{"compound": "bare (111) face of copper", "system": "reaction HfCp(NMe2)3 → C11H22HfN3* + H* (by C-H scission; HfCp(NMe2)3 = (cyclopentadienyl)tris(dimethylamido)hafnium) at a full inhibitor layer of butanethiol (bound by BuSH → C4H9S* + ½ H2; 6.1 per nm²), less one molecule per cell,, 1.48 nm² cell", "method": "rev-vdW-DF2//r2SCAN+rVV10", "remark": "not checked against measurements; a surface atom is drawn up, over an unknown barrier; an unconfirmed saddle", "transition-state energy (relative to the separated reactants) [eV]": 2.01, "activation barrier (from the adsorbed state) [eV]": 2.64, "shift of the transition-state energy by the inhibitor (inhibited less uninhibited surface, each at its best site) [eV]": 2.35}
{"compound": "amorphous HfO2 film surface with an areal OH density of 6.7/nm²", "system": "reaction O-H* + Hf(OtBu)4 → O-Hf(OtBu)3* + tBuOH (Hf(OtBu)4 = tetrakis(tert-butoxo)hafnium) at a full inhibitor layer of bis(dimethylamino)dimethylsilane (bound by SiMe2(NMe2)2 + H* → SiC4H12N* + C2H7N; 1.7 per nm²), 1.19 nm² cell", "method": "optB88-vdW//r2SCAN+rVV10", "remark": "not checked against measurements; a higher saddle may lie on the way; a surface atom is drawn up, over an unknown barrier; an unconfirmed saddle; one patch of a glass that a learned potential made", "transition-state energy (relative to the separated reactants) [eV]": 0.06, "shift of the transition-state energy by the inhibitor (inhibited less uninhibited surface, each at its best site) [eV]": 2.11}
{"compound": "bare (110) face of molybdenum", "system": "reaction [C5H7O2]* + MoO2Cl2 → Cl* + [C5H7O2]MoO2Cl* at a full inhibitor layer of acetylacetone (enol) (bound by Hacac → C5H7O2* + ½ H2; 3.3 per nm²), 1.54 nm² cell", "method": "r2SCAN+rVV10", "remark": "not checked against measurements; an unconfirmed saddle", "transition-state energy (relative to the separated reactants) [eV]": 0.64}
{"compound": "bare (0001) face of ruthenium", "system": "reaction Ru(dmbd)(CO)3 → C9H9O3Ru* + H* (by C-H scission; Ru(dmbd)(CO)3 = tricarbonyl(2,3-dimethylbutadiene)ruthenium) at a full inhibitor layer of butanethiol (bound by BuSH → C4H9S* + ½ H2; 5.7 per nm²), 1.57 nm² cell", "method": "optB88-vdW//r2SCAN+rVV10", "remark": "not checked against measurements; a structure isn't fully relaxed; from a constrained structure, not a true saddle", "transition-state energy (relative to the separated reactants) [eV]": 6.32, "activation barrier (from the adsorbed state) [eV]": 6.95, "shift of the transition-state energy by the inhibitor (inhibited less uninhibited surface, each at its best site) [eV]": 9.19}
{"compound": "bare (110) face of tungsten", "system": "reaction Hf(NMe2)4 → C8H23HfN4* + H* (by C-H scission; Hf(NMe2)4 = tetrakis(dimethylamido)hafnium) at a full inhibitor layer of methanethiol (bound by MeSH → CH3S* + ½ H2; 8.1 per nm²), 1.48 nm² cell", "method": "r2SCAN+rVV10", "remark": "not checked against measurements", "transition-state energy (relative to the separated reactants) [eV]": 2.61, "activation barrier (from the adsorbed state) [eV]": 3.40, "shift of the transition-state energy by the inhibitor (inhibited less uninhibited surface, each at its best site) [eV]": 6.22}
{"compound": "bare (111) face of platinum", "system": "reaction MoCl5 → MoCl4* + Cl* at a full inhibitor layer of bis(dimethylamino)dimethylsilane (bound by SiMe2(NMe2)2 → SiC6H17N2* + ½ H2; 1.2 per nm²), less one molecule per cell,, 1.67 nm² cell", "method": "rev-vdW-DF2//r2SCAN+rVV10", "remark": "not checked against measurements", "transition-state energy (relative to the separated reactants) [eV]": -2.68, "shift of the transition-state energy by the inhibitor (inhibited less uninhibited surface, each at its best site) [eV]": -0.33, "reaction energy (from the separated reactants to the adsorbed products) [eV]": -2.83}
{"compound": "amorphous Si3N4 with 4.3 NH2 and 4.3 NH per nm²", "system": "reaction [C2H3O2]* + HfCp2Me2 → Me* + [C2H3O2]Hf(C5H5)2Me (HfCp2Me2 = bis(cyclopentadienyl)dimethylhafnium) at a full inhibitor layer of acetic acid (bound by AcOH + NH2* → C2H3O2* + NH3; 4.3 per nm²), less one molecule per cell,, 1.16 nm² cell", "method": "r2SCAN+rVV10", "remark": "not checked against measurements; its edge-sharing tetrahedra may be unusually reactive; one patch of a glass that a learned potential made; the slab has a lower form", "transition-state energy (relative to the separated reactants) [eV]": 1.24, "activation barrier (from the adsorbed state) [eV]": 2.17, "reaction energy (from the separated reactants to the adsorbed products) [eV]": -1.51, "reaction energy (from the separated reactants to the separated products) [eV]": -0.82}
{"compound": "chlorine-terminated Si(111) surface", "system": "reaction SiH2(g) + Cl* → SiH2Cl* (insertion in a surface bond) at a surface Si atom, 1.15 nm² cell", "method": "RPBE//r2SCAN+rVV10", "remark": "not checked against measurements; a structure isn't fully relaxed; other bonds change too; the saddle covers only part of the step; the saddle may be that of another motion", "transition-state energy (relative to the separated reactants) [eV]": 0.43}
{"compound": "amorphous-phase Y2Si2O7", "system": "reaction Y-O + H2O → Y-OH + H-O of one molecule with one Y-O bond, at one 2.26 Å bond picked for a low product, with the attacked Y bonded to 8 O, and the leaving O to 1 Si and 2 Y at angles of 98° and 141° to the bond", "method": "PBE0-D3(BJ) on r2SCAN+rVV10 geometries", "remark": "barely checked against measurements; a learned potential made the glass; other bonds change too; probably about 0.2 eV too low, to judge by coupled cluster on molecules; the search is unsure in glasses with a metal; the attacked bond doesn't fully break; a higher saddle may lie on the way", "transition-state energy (relative to the free gas and the empty glass) [eV]": -0.77, "activation barrier (from the molecule's lowest state beside the bond) [eV]": 0.86}
{"compound": "porous OSG (SiCOH) with CH3/Si = 2/3 (Si27C18O45H54 cell)", "system": "reaction Si-O + HCl → Si-Cl + H-O of one molecule with one Si-O bond, at one 1.61 Å bond picked as typical, with the attacked Si bonded to 4 O, and the leaving O to 2 Si at an angle of 149° to the bond", "method": "r2SCAN on r2SCAN+rVV10 geometries", "remark": "barely checked against measurements; the glass is a bond-switching model; probably about 0.2 eV too low, to judge by coupled cluster on molecules", "transition-state energy (relative to the free gas and the empty glass) [eV]": 1.56, "activation barrier (from the molecule's lowest state beside the bond) [eV]": 1.79}
{"compound": "amorphous Al2O3 with 7.2 OH per nm²", "system": "reaction O-H* + SiHCl3 → O-SiHCl2* + HCl, 1.11 nm² cell", "method": "r2SCAN+rVV10", "remark": "this method missed its lab check on barriers; one patch of a glass that a learned potential made; other bonds change too; the slab has a lower form", "transition-state energy (relative to the separated reactants) [eV]": -0.91}
{"compound": "amorphous SiO2 film surface with an areal OH density of 4.1/nm²", "system": "reaction O-[C8H11O2Si]* + MoO2Cl2 → O-MoOCl2(O[C8H11O2Si])* at a full inhibitor layer of trimethoxy(phenyl)silane (bound by SiPh(OMe)3 + H* → SiC8H11O2* + CH4O; 2.1 per nm²), 1.45 nm² cell", "method": "rev-vdW-DF2//r2SCAN+rVV10", "remark": "not checked against measurements; one patch of a glass that a learned potential made; the slab has a lower form", "transition-state energy (relative to the separated reactants) [eV]": 0.86, "activation barrier (from the adsorbed state) [eV]": 1.25, "reaction energy (from the separated reactants to the adsorbed products) [eV]": -0.49}
{"compound": "BPSG (Si28B6P4O75 model, Si:B:P = 14:3:2)", "system": "reaction B-O + H2O → B-OH + H-O of one molecule with one B-O bond, at one 1.36 Å bond picked for a low product, with the attacked B bonded to 3 O, and the leaving O to 1 B and 1 Si at an angle of 149° to the bond", "method": "rev-vdW-DF2 on r2SCAN+rVV10 geometries", "remark": "barely checked against measurements; the glass is a bond-switching model; probably about 0.2 eV too low, to judge by coupled cluster on molecules", "transition-state energy (relative to the free gas and the empty glass) [eV]": 0.65, "activation barrier (from the molecule's lowest state beside the bond) [eV]": 1.15}
{"compound": "bare (100) face of TiN", "system": "reaction MoCl5 → MoCl4* + Cl* at a full inhibitor layer of ethanol (bound by EtOH → C2H5O* + ½ H2; 6.7 per nm²), 1.78 nm² cell", "method": "rev-vdW-DF2//r2SCAN+rVV10", "remark": "not checked against measurements; an unconfirmed saddle", "transition-state energy (relative to the separated reactants) [eV]": -0.05, "shift of the transition-state energy by the inhibitor (inhibited less uninhibited surface, each at its best site) [eV]": 4.78}
{"compound": "hydroxylated monoclinic ZrO2(-111), with 4.5 bridging OH per nm²", "system": "reaction [C6H6N]* + MoCl5 → Cl* + [C6H6N]MoCl4* at a full inhibitor layer of aniline (bound by aniline + OH* → C6H6N* + H2O; 2.3 per nm²), 1.33 nm² cell", "method": "r2SCAN+rVV10", "remark": "not checked against measurements; from a constrained structure, not a true saddle", "transition-state energy (relative to the separated reactants) [eV]": -1.53, "activation barrier (from the adsorbed state) [eV]": 0.61}
{"compound": "amorphous InGaZnO4 film surface with an areal OH density of 6.9/nm²", "system": "reaction O-H* + Hf(NMe2)4 → O-Hf(NMe2)3* + HNMe2 (Hf(NMe2)4 = tetrakis(dimethylamido)hafnium) at a full inhibitor layer of aniline (bound by aniline + OH* → C6H6N* + H2O; 4.3 per nm²), less one molecule per cell,, 1.16 nm² cell", "method": "HSE06-D3(BJ)//r2SCAN+rVV10", "remark": "not checked against measurements; one patch of a glass that a learned potential made; the slab has a lower form", "transition-state energy (relative to the separated reactants) [eV]": 0.15, "activation barrier (from the adsorbed state) [eV]": 1.13, "shift of the transition-state energy by the inhibitor (inhibited less uninhibited surface, each at its best site) [eV]": 2.12, "reaction energy (from the separated reactants to the adsorbed products) [eV]": -0.56, "reaction energy (from the separated reactants to the separated products) [eV]": -0.76}
{"compound": "amorphous TiO2 film surface with an areal OH density of 4.1/nm²", "system": "reaction O-H* + MoO2Cl2 → O-MoO2Cl* + HCl at a full inhibitor layer of 3-hexyne (bound by hexyne + H* → C6H11*; 2.7 per nm²), less one molecule per cell,, 1.46 nm² cell", "method": "r2SCAN+rVV10", "remark": "not checked against measurements; an unconfirmed saddle; one patch of a glass that a learned potential made", "transition-state energy (relative to the separated reactants) [eV]": -0.89, "activation barrier (from the adsorbed state) [eV]": 0.14, "shift of the transition-state energy by the inhibitor (inhibited less uninhibited surface, each at its best site) [eV]": -0.02}
{"compound": "SiO2 (amorphous, Si:OH = 6:1, model formula Si36O75H6)", "system": "reaction Si-O + NH3 → Si-NH2 + H-O of one molecule with one Si-O bond, at one 1.63 Å bond picked for a low transition state, with the attacked Si bonded to 4 O, and the leaving O to 2 Si at an angle of 138° to the bond", "method": "rev-vdW-DF2 on r2SCAN+rVV10 geometries", "remark": "barely checked against measurements; the glass is a bond-switching model; probably about 0.2 eV too low, to judge by coupled cluster on molecules", "transition-state energy (relative to the free gas and the empty glass) [eV]": 0.30, "activation barrier (from the molecule's lowest state beside the bond) [eV]": 0.81}
{"compound": "a-SiBCN (8 at.% H, Si28B24N54C8H10 supercell)", "system": "reaction B-N + HF → B-F + H-N of one molecule with one B-N bond, mean over 3 typical bonds", "method": "r2SCAN on r2SCAN+rVV10 geometries", "remark": "barely checked against measurements; the glass is a bond-switching model; this glass's gap and easiest reactions may be those of defects; probably about 0.2 eV too low, to judge by coupled cluster on molecules; many such bonds gave no path; at some sites the attacked bond doesn't fully break; at some sites a higher saddle may lie on the way", "transition-state energy (relative to the free gas and the empty glass) [eV]": 0.87, "activation barrier (from the molecule's lowest state beside the bond) [eV]": 0.65}
{"compound": "Si30C10O55H30 model of organosilicate glass (SiCOH) with a methyl-to-silicon ratio of 1:3", "system": "reaction Si-CH3 + HCl → Si-Cl + CH4 of one molecule with one Si-CH3 bond, at one 1.84 Å bond picked as typical, with the attacked Si bonded to 3 O and 1 C, and the leaving C to 3 H and 1 Si at angles of 107°, 113° and 114° to the bond", "method": "r2SCAN on r2SCAN+rVV10 geometries", "remark": "barely checked against measurements; the glass is a bond-switching model; probably about 0.2 eV too low, to judge by coupled cluster on molecules", "transition-state energy (relative to the free gas and the empty glass) [eV]": 1.92, "activation barrier (from the molecule's lowest state beside the bond) [eV]": 2.14}
{"compound": "Si46N32C26H28 model of a-SiCN:H at 21 at% H", "system": "reaction Si-N + H2O → Si-OH + H-N of one molecule with one Si-N bond, at one 1.79 Å bond picked for a low transition state and for a low product, with the attacked Si bonded to 1 H and 3 N, and the leaving N to 3 Si at angles of 89° and 120° to the bond", "method": "r2SCAN+rVV10", "remark": "barely checked against measurements; the glass is a bond-switching model; this glass's gap and easiest reactions may be those of defects; probably about 0.2 eV too low, to judge by coupled cluster on molecules; the highest of 2 saddles", "transition-state energy (relative to the free gas and the empty glass) [eV]": 0.30, "activation barrier (from the molecule's lowest state beside the bond) [eV]": 1.00}
{"compound": "model native oxide of W: a-WO3, 4.1 OH nm⁻²", "system": "reaction MoCl5 → MoCl4* + Cl* at a full inhibitor layer of (dimethylamino)trimethylsilane (bound by SiMe3(NMe2) + H* → SiC3H9* + C2H7N; 2.7 per nm²), less one molecule per cell,, 1.46 nm² cell", "method": "HSE06-D3(BJ)//r2SCAN+rVV10", "remark": "not checked against measurements; from a constrained structure, not a true saddle; one patch of a glass that a learned potential made", "transition-state energy (relative to the separated reactants) [eV]": -0.71, "activation barrier (from the adsorbed state) [eV]": 0.29, "shift of the transition-state energy by the inhibitor (inhibited less uninhibited surface, each at its best site) [eV]": 0.23}
{"compound": "amorphous Ta2O5 film surface with an areal OH density of 4.7/nm²", "system": "reaction O-[C3H9Si]* + MoCl5 → O-MoCl4* + [C3H9Si]Cl at a full inhibitor layer of (dimethylamino)trimethylsilane (bound by SiMe3(NMe2) + H* → SiC3H9* + C2H7N; 3.9 per nm²), 1.27 nm² cell", "method": "optB88-vdW//r2SCAN+rVV10", "remark": "not checked against measurements; a higher saddle may lie on the way; an unconfirmed saddle; one patch of a glass that a learned potential made; other bonds change too; the slab has a lower form", "transition-state energy (relative to the separated reactants) [eV]": 2.21, "activation barrier (from the adsorbed state) [eV]": 2.92}
{"compound": "hydrogenated amorphous silicon carbide (SiC:H) with 42% H (modelled as Si40C44H60)", "system": "reaction Si-Si + NH3 → Si-NH2 + H-Si of one molecule with one Si-Si bond, at one 2.21 Å bond picked as typical, with the attacked Si bonded to 1 H, 2 C and 1 Si, and the leaving Si to 3 C and 1 Si at angles of 88°, 100° and 115° to the bond", "method": "PBE0-D3(BJ) on r2SCAN+rVV10 geometries", "remark": "barely checked against measurements; the glass is a bond-switching model; other bonds change too; probably about 0.2 eV too low, to judge by coupled cluster on molecules; the attacked bond doesn't fully break", "transition-state energy (relative to the free gas and the empty glass) [eV]": 2.91, "activation barrier (from the molecule's lowest state beside the bond) [eV]": 2.98}